crystal	functional	remark	result
Al₀.₃₄Zn₀.₂₉Si₀.₂Ge₀.₁₇O₁.₅₄ glass	r²SCAN	a learned potential made the glass	static dielectric constant 9.17
Mg₀.₅Si₀.₄Al₀.₁O₁.₄₅ glass	a learned potential	-	density 2.678 g/cm³; number density 80.17 atoms/nm³; mean coordination of the cations 4.432
amorphous Sn44Ga30In26 oxide	r2SCAN with HSE06's shift	a learned potential made the glass	refractive index at 633 nm 2.050
amorphous Sn59Al23Si18 oxide	r2SCAN with HSE06's shift	a learned potential made the glass	calculated Tauc gap 3.07 eV; refractive index at 633 nm 1.862
Al₀.₈Zn₀.₂O₁.₄ glass	r²SCAN	a learned potential made the glass	static dielectric constant 8.61
amorphous Ge20Te65.6Se14.4	r2SCAN+D3	a learned potential made the glass	formation energy 0.0241 eV/atom
Al₀.₇₃B₀.₁₁Si₀.₀₈Ti₀.₀₈O₁.₅₈ glass	r²SCAN	a learned potential made the glass	static dielectric constant 7.95
B₁₅N₂₄W₆₁ glass	r²SCAN	a learned potential made the glass	density 15.36 g/cm³; mean coordination 9.78; mean bond length 2.584 Å; formation energy 0.0471 eV/atom
amorphous Hf54Zr20Y15Si11 oxynitride with 35% N	r²SCAN	a learned potential made the glass	static dielectric constant 21.4
Ga₂₃Ge₄₂Se₃₅ glass	r2SCAN+rVV10	a learned potential made the glass	density 5.014 g/cm³; Young's modulus 58.9 GPa; mean coordination 3.54; mean bond length 2.473 Å; formation energy -0.207 eV/atom
Ti₀.₆₇Ta₀.₂₂Ge₀.₁₁O₂.₁₁ glass	r2SCAN+rVV10	a learned potential made the glass	density 5.030 g/cm³; Young's modulus 107 GPa; mean coordination of the cations 5.53; mean bond length 1.932 Å; formation energy -3.06 eV/atom
Ge₁₉Se₃₄Te₄₇ glass	r2SCAN with HSE06's shift	a learned potential made the glass; this method failed a lab check: Tauc gap, between like materials	calculated Tauc gap 0.879 eV
Sn₀.₆Al₀.₄O₁.₈ glass	r2SCAN+rVV10	a learned potential made the glass	density 5.587 g/cm³; Young's modulus 163 GPa; mean coordination of the cations 5.51; mean bond length 1.984 Å; formation energy -2.27 eV/atom
Zr₀.₆₈Hf₀.₁₆Y₀.₁₆O₁.₉₂ glass	r²SCAN	a learned potential made the glass	static dielectric constant 22.7
amorphous Si36Al32Ti25P7 oxide	r²SCAN	a learned potential made the glass	static dielectric constant 8.55
Al₀.₆₆Mg₀.₂₉B₀.₀₅OxNy glass (N/(N+O) = 0.08)	r²SCAN	a learned potential made the glass	static dielectric constant 9.60
Al₀.₄₃Si₀.₃₈Zr₀.₁B₀.₀₉O₁.₇₄ glass	r²SCAN	a learned potential made the glass	static dielectric constant 7.76
Si₀.₇₉Ca₀.₂₁OxNy glass (N/(N+O) = 0.36)	r²SCAN	a learned potential made the glass	static dielectric constant 7.64
amorphous In42Si28Al15Sn15 oxide	r2SCAN with HSE06's shift	a learned potential made the glass	calculated Tauc gap 3.26 eV; refractive index at 633 nm 1.860
Hf₀.₇₈Sc₀.₂₂O₁.₈₉ glass	r2SCAN with HSE06's shift	a learned potential made the glass	calculated Tauc gap 5.50 eV; refractive index at 633 nm 2.095
In₀.₇₈Zn₀.₁₃Sn₀.₀₉O₁.₄₈ glass	r²SCAN	a learned potential made the glass	static dielectric constant 14.9
glassy Co₂₁Fe₅₂Nb₁₀Si₁₇	r²SCAN	a learned potential made the glass	density 7.493 g/cm³; mean coordination 12.5; mean bond length 2.603 Å; formation energy -0.0649 eV/atom
Ge₂₅Sb₂₀Se₅₅ glass	r2SCAN with HSE06's shift	a learned potential made the glass	refractive index at 1550 nm 3.398
Ta₀.₄Zr₀.₃₆Hf₀.₂₄O₂.₂ glass	r2SCAN+rVV10	a learned potential made the glass	density 7.365 g/cm³; Young's modulus 107 GPa; mean coordination of the cations 6.17; mean bond length 2.066 Å; formation energy -3.39 eV/atom